Computed values

With r²SCAN, we obtain for tetragonal Zn2NbTi (P4/mmm, No. 123) a net moment of 0.00 μB/atom.

With r²SCAN, we obtain for tetragonal AuCoSr2N (P4/mmm, No. 123) a net moment of 0.00 μB/atom.

Calculations on HfCoCuIn (F-43m) with r²SCAN yield a net moment of 0.00 μB/atom.

With r²SCAN+U+rVV10, we obtain for trigonal UMnI6 (P-31m, No. 162) a net moment of 0.00 μB/atom.

Calculations on monoclinic NpCuPb2O6 (C2/m, No. 12) with r²SCAN yield a net moment of 0.00 μB/atom.

Calculations on K3Cu2F7 (I4/mmm) with r²SCAN+U yield a net moment of 0.00 μB/atom.

Calculations on rhombohedral SnCr3Na3S8 (R-3m, No. 166) with r²SCAN yield a net moment of 0.00 μB/atom.

Calculations on Cs2PaMo3O12 (R-3m) with r²SCAN yield a net moment of 0.06 μB/atom.

Calculations on rhombohedral Pu3AgRb4S8 (R-3m, No. 166) with r²SCAN+rVV10 yield a net moment of 0.81 μB/atom.

Calculations on cubic Mn3S4 (Fd-3m, No. 227) with r²SCAN yield a net moment of 1.14 μB/atom.

Calculations on cubic NbFr2Cl6 (Fm-3m, No. 225) with r²SCAN+rVV10 yield a net moment of 0.11 μB/atom.

Calculations on Ti5Pt4Au (P4/mmm) with r²SCAN yield a net moment of 0.00 μB/atom.

Calculations on monoclinic ScCo2KCl8 (C2/m, No. 12) with r²SCAN+U+rVV10 yield a net moment of 0.00 μB/atom.

Calculations on EuMn7O12 (Im-3) with r²SCAN+U yield a net moment of 1.70 μB/atom.

With r²SCAN+rVV10, we obtain for Cs2Ce2TeS3 (P3m1) a net moment of 0.25 μB/atom.

Calculations on Sc4CP (C2/c) with r²SCAN yield a net moment of 0.12 μB/atom.

With r²SCAN+U, we obtain for monoclinic CuCaP4O12 (C2/c, No. 15) a net moment of 0.00 μB/atom.

Calculations on monoclinic PaNiKTe3 (P21/m, No. 11) with r²SCAN+rVV10 yield a net moment of 0.01 μB/atom.

With r²SCAN+U+rVV10, we obtain for monoclinic MnCu2Rb2Cl6 (C2/m, No. 12) a net moment of 0.00 μB/atom.

Calculations on tetragonal PuAuRb2O6 (I4/mmm, No. 139) with r²SCAN+U yield a net moment of 0.00 μB/atom.

With r²SCAN+U, we obtain for cubic Np3CaRb4O12 (Im-3m, No. 229) a net moment of 0.00 μB/atom.

With r²SCAN+U, we obtain for orthorhombic Cu2Ba3O4Cl2 (Pmma, No. 51) a net moment of 0.00 μB/atom.

With r²SCAN, we obtain for tetragonal AuCoHf4 (P4/mmm, No. 123) a net moment of 0.00 μB/atom.

With r²SCAN, we obtain for rhombohedral Ir4RhLa8 (R-3m, No. 166) a net moment of 0.04 μB/atom.

Calculations on orthorhombic GaV9Ge2 (Pmmm, No. 47) with r²SCAN yield a net moment of 0.00 μB/atom.

With r²SCAN, we obtain for Ba4SrNb3O12 (Im-3m) a net moment of 0.05 μB/atom.

With r²SCAN, we obtain for orthorhombic Ni10HfY (Pmmm, No. 47) a net moment of 0.29 μB/atom.

With r²SCAN+U, we obtain for Li2W(PO4)2 (P21/c) a net moment of 0.15 μB/atom.

With r²SCAN, we obtain for tetragonal AlAu6Mn2 (P42/mnm, No. 136) a net moment of 0.00 μB/atom.

With r²SCAN, we obtain for orthorhombic Au3MoV12 (Pmmm, No. 47) a net moment of 0.00 μB/atom.

With r²SCAN, we obtain for Sc12Ni6Pt (Im-3) a net moment of 0.20 μB/atom.

With r²SCAN+rVV10, we obtain for monoclinic VMnS4 (C2/m, No. 12) a net moment of 0.67 μB/atom.